{"formula": "tetragonal GeSiC (100) surface", "sg": "I-4m2, tetragonal", "case": "8.3 Å thin film", "xc": "GGA-PBEsol", "vacuum work function [eV]": 4.58}